{"formula": "Hf2InN", "sg": "R3m", "xc": "DFT-PBEsol", "K0 [GPa]": 155}
{"formula": "tetragonal WAgGa", "sg": "No. 129", "xc": "PET-MAD-S 1.6 (machine-learned potential)", "K0 [GPa]": 132}
{"formula": "monoclinic GaB3P3Sb", "sg": "No. 8", "xc": "PET-OMat-S (machine-learned potential)", "K0 [GPa]": 114}
{"formula": "monoclinic Mg2ZnCd3Se2Te4", "sg": "No. 5", "xc": "PET-OMat-S (machine-learned potential)", "K0 [GPa]": 38}
{"formula": "tetragonal Nb2TaRh", "sg": "No. 123", "xc": "DFT-PBEsol", "K0 [GPa]": 218}
{"formula": "orthorhombic Na2Be2AsP", "sg": "No. 74", "xc": "DFT-PBEsol", "K0 [GPa]": 49}
{"formula": "tetragonal MgCd2ZnTe4", "sg": "No. 111", "xc": "DFT-PBEsol", "K0 [GPa]": 42}
{"formula": "rhombohedral SrPtF", "sg": "No. 166", "xc": "DFT-PBEsol", "K0 [GPa]": 86}
{"formula": "tetragonal Ni2AuAg3", "sg": "No. 123", "xc": "DFT-PBEsol", "K0 [GPa]": 155}
{"formula": "tetragonal Rb2HgSe2", "sg": "No. 139", "xc": "DFT-PBEsol", "K0 [GPa]": 13}
{"formula": "hexagonal CaIrB", "sg": "No. 187", "xc": "DFT-PBEsol", "K0 [GPa]": 124}
{"formula": "rhombohedral BaAu2In", "sg": "No. 166", "xc": "PET-OMat-S (machine-learned potential)", "K0 [GPa]": 45}
{"formula": "cubic CrCu3", "sg": "No. 221", "xc": "SevenNet-l3i5 (machine-learned potential)", "remark": "not the ground state", "K0 [GPa]": 123}
{"formula": "CsCaAs", "sg": "P4/nmm", "xc": "DFT-PBEsol", "K0 [GPa]": 22}
{"formula": "monoclinic In3AlSb2As2", "sg": "No. 5", "xc": "DFT-PBEsol", "K0 [GPa]": 51}
{"formula": "monoclinic Ca2Zn2S3Se", "sg": "No. 6", "xc": "PET-OMat-S (machine-learned potential)", "K0 [GPa]": 47}